Calculated properties

Within DFT-LDA, Ba2BiTaO6 (Fm-3m, No. 225) is found to have a formation energy of -2.85 eV per atom.
Fe2Ni (I4/mmm, No. 139) (Fmmm symmetry prior to relaxation) was studied in WC, where its formation energy equals -0.01 eV per atom.
GaAlPSb (R3m, No. 160) was studied in DFT (PBE), where its formation energy equals -0.29 eV per atom.
Within PET-OMat-S (machine-learned potential), Pt3Co5Si8 (Cm, No. 8) is found to have a formation energy of -0.59 eV per atom.
Within PBE+D3(BJ), Hg2PBr (R3m, No. 160) is found to have a formation energy of -0.11 eV per atom.
Within DFT (PBEsol), Hg3B2Ge3C2 (P-6m2, No. 187) is found to have a formation energy of 1.00 eV per atom.
SnSeTe (P3m1, No. 156) was studied in optB88-vdW (remark: doubtful: it includes the strain energy of another functional's geometry), where its formation energy equals -0.13 eV per atom.
Ru4Pt (P-3m1, No. 164) was studied in DFT-LDA (remark: doubtful: it includes the strain energy of another functional's geometry), where its formation energy equals 0.04 eV per atom.
Within r2SCAN meta-GGA, Pb3SnSTe3 (P4/mmm) (remark: doubtful: it includes the strain energy of another functional's geometry) is found to have a formation energy of -0.45 eV per atom.
Within optB88-vdW, Ce2ZrO6 (P-3m1, No. 164) (remark: doubtful: it includes the strain energy of another functional's geometry) is found to have a formation energy of -3.73 eV per atom.
Sr2ZrSnO6 (P4/mcc, No. 124) was studied in DFT (PBEsol), where its formation energy equals -2.89 eV per atom.
A sheet of W2Te3S was studied in SevenNet-0 (machine-learned potential), where its formation energy equals -0.35 eV per atom.
Ta2Ti2CN3 (Cm, No. 8) was studied in DFT-LDA (remark: doubtful: it includes the strain energy of another functional's geometry), where its formation energy equals -1.39 eV per atom.
Within DFT (PBEsol), LiIO3 (P63) is found to have a formation energy of -1.08 eV per atom. Experiment gives it a formation enthalpy of -122.35 kcal/mol, or -1.0611 eV/atom (298 K).
Within MACE-MPA-0 (machine-learned potential), Pb4SnSe5 (R-3m) is found to have a formation energy of -0.55 eV per atom.
Ba2HfPbO6 (P4/mmm, No. 123) was studied in DFT (PBE), where its formation energy equals -2.53 eV per atom.
Within DFT (PBE), NaAsSTe (Pmm2, No. 25) is found to have a formation energy of -0.28 eV per atom.
Within DFT (PBEsol), Sn2NbTiO6 (I4mm, No. 107) is found to have a formation energy of -2.17 eV per atom.
lead hafnate (P4mm, No. 99) was studied in DFT-LDA, where its formation energy equals -2.92 eV per atom.
Within PET-OMat-S (machine-learned potential), SiGe (I-4m2) is found to have a formation energy of 0.35 eV per atom.
ScCrH2 (Pmmm, No. 47) was studied in r2SCAN meta-GGA (remark: doubtful: it includes the strain energy of another functional's geometry), where its formation energy equals -0.20 eV per atom.
HfTiV2O8 (Cm, No. 8) was studied in DFT (PBEsol), where its formation energy equals -2.82 eV per atom.
Ga3AlSbAs3 (Cm, No. 8) was studied in PBE+D3(BJ) (remark: doubtful: it includes the strain energy of another functional's geometry), where its formation energy equals -0.25 eV per atom.
Pb4SnSeTe4 (R3m, No. 160) was studied in r2SCAN meta-GGA (remark: doubtful: it includes the strain energy of another functional's geometry), where its formation energy equals -0.49 eV per atom.
TaMo2C3 (P-6m2, No. 187) was studied in DFT (PBEsol) (remark: doubtful: it includes the strain energy of another functional's geometry), where its formation energy equals -0.22 eV per atom.
NbWTi2O8 (Imm2, No. 44) was studied in revPBE (remark: doubtful: it includes the strain energy of another functional's geometry), where its formation energy equals -2.41 eV per atom.
In2GaAlS6 (P-6m2, No. 187) was studied in r2SCAN meta-GGA (remark: doubtful: it includes the strain energy of another functional's geometry), where its formation energy equals -0.80 eV per atom.
Within MACE-MPA-0 (machine-learned potential), TiZr2S6 (Immm) (remark: doubtful: it relaxed to a cell whose proportions differ from the given one's by over 8%) is found to have a formation energy of -1.17 eV per atom.
Si3C2Sn (I-4m2, No. 119) was studied in DFT (PBE), where its formation energy equals 0.20 eV per atom.
MgSnS3 (R3m, No. 160) was studied in rev-vdW-DF2, where its formation energy equals -0.77 eV per atom.
Ag3TaSe2Te2 (Cmm2, No. 35) was studied in PET-OMat-S (machine-learned potential), where its formation energy equals -0.36 eV per atom.
Within DFT (PBEsol), IrAuGe2 (Pmn2_1, No. 31) is found to have a formation energy of -0.13 eV per atom.